DFT results

Calculations on an O atom (bonded to 3 In and 1 Zn; 3.75 Å from the defect) at interstitial H (charge +1; as a hydroxyl; nearest metals Zn at 2.2 Å, In at 2.5 Å, In at 2.5 Å, Zn at 2.7 Å and In at 2.8 Å) in amorphous oxide of In and Zn in the atomic ratio 5:1 with r2SCAN (remark: not checked against measurements; a learned potential made the glass; without the cell's charged background, about 0.2 eV higher per unit of positive charge; with the core hole its sign may differ) yield an initial-state O 1s core-level binding energy shift relative to the O average in the defect-free film of -0.27 eV and an O 1s BE shift (initial state only, same atom, defective minus pristine) of 0.00 eV.

With r²SCAN ΔSCF on r²SCAN+rVV10 geometries, we obtain for a C atom (bonded to 3 H and Al; one of 2 alike) of intact adsorbed AlMe2Cl on surface of dried amorphous SiO2, with exposed Si atoms under strain and 1.4 free OH per square nanometre (surface coverage 0.69 nm⁻²) (remark: not checked against measurements; one small patch, and a learned potential made the glass; the surface is metastable, as it has a lower form; at best metastable, as a reacted form is lower) a ΔBE(C 1s) vs. C bonded to 3 H and Al in AlMe2Cl(g) of -0.50 eV, an initial-state part of the C 1s shift (relative to C bonded to 3 H and Al in gaseous AlMe2Cl) of 0.14 eV and a final-state (screening) part of the C 1s shift (relative to C bonded to 3 H and Al in gaseous AlMe2Cl) of -0.64 eV.